DFT results

compound, space group, method, V orbital magnetic moment (spin quantization axis along a) [μ_B]
Rb4Mg3VF12, #229, r2SCAN + spin-orbit coupling, -0.026